Computed values

| Crystal | Symmetry | System | Theory | Computed electronic band gap [eV] | observed |
|---|---|---|---|---|---|
| N₂O₂Pt | R3̄m, no. 166 | uniaxial strain ∥ [11̄00]: +2.4%, transverse dimensions constant | HSE06+D3(BJ) | 2.99 | - |
| CGeSn | F222, no. 22 | - | HSE06 | 0.00 | - |
| Te₄Zr₅ | I4/m, no. 87 | under biaxial strain of +1.6% in the (001) plane, other dimensions fixed | rSCAN | 0.00 | - |
| Sc3PBi2 | P-3m1 | - | HSE06 | 0.00 | - |
| p-chloranil (C₆Cl₄O₂) | - | -1.5% isotropic strain within the (001) plane | GW (G₀W₀@r2SCAN) | 4.12 | - |
| C₂₂H₁₀Cl₄N₂ | P1̄, no. 2 | - | DD-RSH-CAM | 3.13 | - |
| AlLa₂MnSe₆ | Fm3̄m, no. 225 | - | HSE06 | 0.00 | - |
| C₁₇H₂₂B₁₀ | P1̄, no. 2 | at 1 GPa | HSE06+D3(BJ) | 2.60 | - |
| FeRuGa | P21/m | - | PBEsol+DMFT | 0.00 | - |
| Mg₂S₄Sn | I4̄2m, no. 121 | +1.2% isotropic strain within the (100) plane | HSE06 | 3.67 | unstrained Mg2S4Sn (orthorhombic, Pnma): band gap 2.05 eV (approximate) |
| Hf4AuCuC2 | P-6m2 | - | TM | 0.00 | - |
| Cs₄K₂PSb | P6̄m2, no. 187 | - | r2SCAN0 | 1.47 | - |